Computed values

Within SCAN, FeInO$_3$ [P6$_3$/mmc, No. 194] (-3% equibiaxial strain in (0001)) is found to have a net magnetic moment of 1.0 μB per atom.
Cu3Au-type PtNi$_3$ was studied in DFT-PBEsol, where its net magnetic moment equals 0.6 μB per atom. As measured, PtNi3 (Pm-3m) has a saturation moment per atom of 0.38 μB (Cu3Au type (L1_2), ordered, annealed, ordered; extrapolated to 0 K).
Within DFT-HSE06, MnSnO4 [Cmmm] is found to have a net magnetic moment of 0.5 μB per atom.
V$_2$NaF$_7$ [Cmmm, No. 65] was studied in DFT-r2SCAN, where its net magnetic moment equals 0.0 μB per atom.